Calculated properties

Formula, Space group, System, Functional, Remark, Result
HfC, "Fm-3m, #225", palladium hopping between interstitial positions, optB86b-vdW on r²SCAN geometries, not checked against measurements, "3D migration barrier 2.15 eV; solution energy at the highest saddle point, relative to bulk Pd 9.09 eV; ΔE (true interstitial − most stable form, on a host atom's site) 1.50 eV; diffusion barrier between interstitial sites, excluding paths that rest on a host atom's site 0.65 eV"
4-atom tantalum nucleus on the surface of monolayer MoSe2, -, most stable 3D or vertical isomer, r²SCAN+rVV10, -, minimum Ta-Ta interatomic distance in the cluster 2.63 Å; min. distance to a surface selenium atom 2.45 Å; Bader net charge on the supported cluster (positive = electron-deficient) 2.26 e; Hirshfeld net spin population N↑ − N↓ of the cluster 0.1 μ_B; cluster–substrate binding energy excluding the relaxation of the detached cluster (positive = bound) 4.86 eV
monoclinic HfO2, "P21/c, #14", "osmium on the hafnium site (OsHf), charge 0, spin 1, about C1 symmetry, nucleus: O with 1 Os at 1.98 Å and 2 Hf at 2.07 to 2.09 Å, 1.98 Å from the atom with the most spin", DFT-HSE06, -, oxygen-17 hyperfine interaction tensor eigenvalue closest to zero 0.43 MHz; principal component of A(¹⁷O) with the second-largest magnitude 3.33 MHz; largest-magnitude principal value of the ¹⁷O hyperfine tensor -10.2 MHz; A_iso^core(¹⁷O) 1.98 MHz
Al(CH3)2Cl* dissociation to Al(CH3)2* and Cl* on the Al/Ni-terminated NiAl(110) surface at a preadsorbed CH3 coverage of 7.5 nm⁻², -, in-plane cell area 0.94 nm², optB88-vdW//rev-vdW-DF2, "the same calculation in rev-vdW-DF2 missed its lab check on clean surfaces' barriers; the layer has a lower arrangement that the search missed; the barrier may be far too high, as the path may not begin at the reactant's lowest pose; the layer rearranges into a higher form than its reference, and a lower one may exist; any barrier to entering the layer is left out", transition-state energy relative to the gas-phase reactant 0.18 eV
reaction AlH3(N(CH3)3)* → AlH3* + N(CH3)3* on Al-terminated RuAl(100) precovered with 2.5 (EtCp) per nm², -, in-plane cell area 1.61 nm², optB88-vdW//rev-vdW-DF2, "the same calculation in rev-vdW-DF2 missed its lab check on clean surfaces' barriers; the layer rearranges into a higher form than its reference, and a lower one may exist; the barrier may be too high, as the path starts above the reactants' lowest state; the search may have missed a lower arrangement of the layer; only an estimate, as no saddle converged", forward activation barrier from the adsorbed reactant 0.61 eV
α-cristobalite SiO2(101) with 4.9 NH2 per nm², -, "band of the antisymmetric Hf-Cl stretch of Cl bonded to Hf (mixed with the symmetric Hf-N stretch of NH2 bonded to Hf and Si; one mode per cell) at the reacting site after the step N-H* + HfCl4 → N-HfCl3* + HCl, 1.6 nm² cell", rev-vdW-DF2, "such values missed their lab check in r2SCAN+rVV10; one of several forms of this termination; the product may have lower forms; less sure, as it couples to atoms that were held", ω_harm 306 cm^-1
amorphous Ga2O3, -, "O atom (bonded to 3 Ga; 3.12 Å from the defect) at an O vacancy with one H 2.9 Å away (charge -1; as H on metal; the missing O was bonded to 3 Ga; the metals nearest to the vacant site are Ga at 1.3 Å, Ga at 1.6 Å, Ga at 2.6 Å, Ga at 3.5 Å and Ga at 3.5 Å)", HSE06 on r²SCAN geometries, such values missed their lab check; a learned potential made the glass; metals trap two of the electrons, nuclear quadrupole coupling constant C_Q of ¹⁷O 4.75 MHz
bare β-Si3N4(0001), -, "band of the N-C stretch of CH3 bonded to N (mixed with the N-C stretch of CH2 bonded to C and N; the higher in wavenumber of 2 such; one mode per cell) at the reacting site after the step Hf(NEtMe)4 → Hf(NEtMe)3* + NEtMe*, 1.5 nm² cell", DFT-PBEsol, such values missed their lab check in r2SCAN+rVV10; the product may have lower forms, ω_harm 1016 cm^-1